Computed values

compound; space group; theory; mixing enthalpy with respect to I-42m ZnGa2SiAs4 and I-42m ZnGa2SiP4 [meV/atom]; highest Gamma-point phonon wavenumber of the calculated cell [cm-1]
As2Ga2P2SiZn; Fmm2; LDA; 7.152; 453.2